First-principles data

bixbyite indium(III) oxide [#206], Mg-vacancy pair (Mg_In–V_O), charge +2, spin 1/2, on the In site with 6 O at a mean 2.19 Å, about C1 symmetry, nucleus: In with 5 O at 2.10 to 2.21 Å, 2.61 Å from the atom with the most spin; DD-PBE0 on HSE06 geometries; ¹¹⁵In nuclear quadrupole coupling constant: -135 MHz; net unpaired spin inside the atomic Voronoi polyhedron: -0.003 electrons
monoclinic IGZO [#10], Zn vacancy (V_Zn), Ga and Zn ordered in rows, charge +1, spin 1/2, about C1 symmetry, nucleus: In with 6 O at 2.09 to 2.37 Å, 2.37 Å from the atom with the most spin; DD-PBE0 on HSE06 geometries (remark: the state is in doubt); ¹¹⁵In nuclear quadrupole coupling constant: 208 MHz; net unpaired spin inside the atomic Voronoi polyhedron: 0.006 electrons